## Li₂MgGeTe₄ (I4̄)
DFT-PBEsol results
elastic constant C13: 23.89 GPa
elastic constant C33: 33.72 GPa
elastic constant C44: 12.80 GPa
polycrystalline Poisson's ratio ν (Hill average): 0.351
longitudinal wave velocity of the polycrystalline aggregate: 3.016 km/s
transverse sound velocity vt of the polycrystalline aggregate: 1.443 km/s